With rev-vdW-DF2, we obtain for the reaction CCH2CH2CH(O)CHC* → CCH2CHCH(O)CHC* + H* on Ru(0001) a d_TS(C-H), breaking bond of 1.62 angstrom, a ν_imag of the transition state (magnitude, slab frozen) of 840 1/cm, a net atomic Bader charges summed over the adsorbate in the transition state of -1.49 e and a ΔZPE‡ (forward) of -0.21 eV.